[r2SCAN] monoclinic PbIr₄S₈ (C2): mean Bader atomic volume of lead = 25.3 Å3, mean Bader atomic volume of iridium = 15.6 Å3, mean Bader atomic volume of sulfur = 18.5 Å3
[r2SCAN] Y2MgZn2 (P4/mbm): enthalpy of formation = -0.3 eV/atom